First-principles data

formula; symmetry; system; functional; remark; result; observed
beta-BiFeO3(100) surface; Pnma; 11.1 Å film; HSE06; "not the ground state; doubtful: the result may have an error that comes from the set-up or the analysis"; largest spin moment on one atom 4.181 μB; -
epsilon-MoO3; -; -; SOGGA11; -; "computed widest gap near the Fermi level 2.197 eV; computed gap between filled and empty levels 2.197 eV"; MoO3 (Pnma): optical gap 3.05 eV